DFT results

compound	case	method	remark	isotropic ⁶⁹Ga hyperfine coupling a [MHz]	axial ⁶⁹Ga hyperfine coupling b (A∥ = a + 2b) [MHz]
wurtzite GaN	vacancy–O defect pair (V_N–O_N), charge +1, spin 1/2, about Cs symmetry, nucleus: Ga with 3 N at 1.94 to 1.97 Å, 3.12 Å from the atom with the most spin, mean of 2 alike	r2SCAN on HSE06 geometries	the isotropic part lacks core polarization; in a test radical the isotropic part was over 25% off the all-electron value	667	32.5